DFT results

Ti₃Nb₂VN₆ in Amm2, orthorhombic, +1.5% biaxial strain in the (001) plane; GGA-PBEsol; theoretical band gap: 0.00 eV
In₃GaO₆ in R3, rhombohedral; HSE06@PBE; theoretical band gap: 2.68 eV